Task: estimate the r²SCAN+rVV10//rev-vdW-DF2 result for the dissociation of adsorbed CpH into adsorbed Cp and H on Cu(111) (remark: not checked against measurements).
Answer: reaction energy for separately adsorbed reactants and products -0.57 eV